Calculated properties

Formula; Space group; Method; Calculated E_gap [eV]
tetragonal ZrSiSe4; I4_1/amd, no. 141; DFT (r2SCAN); 1.10